## one He atom on free-standing monolayer 1H-MoS2 with one Mo vacancy, in its well within the opening
r²SCAN+rVV10 results
widening of the opening (mean in-plane move of the nearest atoms away from the guest): 0.07 Å